Calculated properties

1. amorphous multicomponent oxide with In, Ga and Zn cations in a mole ratio of 3:1:1, 10 O atoms (those within 4 Å of the defect) at interstitial H (charge -1; as H on metal; nearest metals In at 1.7 Å, In at 2.1 Å, In at 3.1 Å, In at 3.5 Å and Ga at 4.0 Å): r2SCAN (remark: not checked against measurements; a learned potential made the glass; usually not the lowest form at this charge; includes a lasting rearrangement of the glass; without the cell's charged background, about 0.2 eV higher per unit of positive charge) mean initial-state O 1s binding-energy shift (relative to the same atoms without the defect) -0.03 eV
2. amorphous In-Zn oxide (In:Zn = 5:1), 13 non-hydroxyl O atoms (those within 4 Å of the defect) at interstitial H (charge -1; as a hydroxyl; nearest metals In at 2.7 Å, In at 2.8 Å, In at 2.8 Å, In at 2.8 Å and In at 2.9 Å): r2SCAN (remark: not checked against measurements; a learned potential made the glass; metals trap two of the electrons, and in HSE06 such forms are almost never as stable as charge +1; includes a lasting rearrangement of the glass; without the cell's charged background, about 0.2 eV higher per unit of positive charge) mean initial-state O 1s binding-energy shift (relative to the same atoms without the defect) -0.01 eV
3. amorphous HfO2 on amorphous InGaZnO4, model's 2 O atoms bonded to three Hf and one In in the amorphous HfO2 in a stack: PBEsol on HSE06 geometries (remark: atoms' shifts narrowly missed their lab check; one small model of the interface; the band offset between the layers probably has the wrong sign) mean initial-state O 1s binding-energy shift (relative to the mean line inside the amorphous InGaZnO4) -0.18 eV, lowest initial-state O 1s binding-energy shift (relative to the mean line inside the amorphous InGaZnO4) -0.35 eV, highest initial-state O 1s binding-energy shift (relative to the mean line inside the amorphous InGaZnO4) -0.02 eV
4. amorphous In-Ga-Zn oxide (In:Ga:Zn = 1:1:4), 13 O atoms (those within 4 Å of the defect) at an O vacancy (charge +2; the missing O was bonded to 1 In, 1 Ga and 1 Zn; nearest metals Ga at 1.9 Å, In at 2.1 Å, Zn at 2.3 Å, Zn at 3.2 Å and Zn at 3.3 Å): r2SCAN (remark: not checked against measurements; a learned potential made the glass; includes a lasting rearrangement of the glass; without the cell's charged background, about 0.2 eV higher per unit of positive charge) mean initial-state O 1s binding-energy shift (relative to the same atoms without the defect) 0.19 eV